When a Se atom occupying a Cl lattice site (Se_Cl) (4-fold site) in MgH2OCl2 in Pnma, orthorhombic (6.25% Se) is calculated with DFT-HSE06, the calculated widest gap near the Fermi level is 3.407 eV, the calculated gap between filled and empty levels is 1.756 eV, the net spin moment of the cell is 1 μB and the largest spin moment on one atom is 0.532 μB.

We ran DFT-r2SCAN on the (100) surface of K2Sn3Te5 in C2/m (20.4 Å film) and found that its electron affinity is 3.66 eV.

When CoCu2 in P-6m2, hexagonal is calculated with PET-OMat-S (machine-learned potential) (remark: without LO-TO splitting), the highest zone-center phonon frequency is 260 cm⁻¹.

We ran DFT-HSE06 on the (100) MoCoNi2Si5 surface in Imm2, orthorhombic (3.8 Å film) (remark: doubtful: it includes the strain energy of another functional's geometry) and found that its surface energy is 1.78 J/m².